Compound; Symmetry; Functional; Result
Nb2W6Mo3; No. 12; DFT (PBEsol); "density of states within about 0.4 eV of the Fermi level 0.496 states/eV per atom; shear modulus (Hill average) 130.7 GPa; Young's modulus (Hill average) 339.9 GPa; Poisson's ratio (Hill average) 0.300; longitudinal speed of sound in a polycrystal 5.525 km/s; transverse speed of sound in a polycrystal 2.952 km/s"
Hf5Si3; No. 193; DFT (r2SCAN); density of states within about 0.4 eV of the Fermi level 0.453 states/eV per atom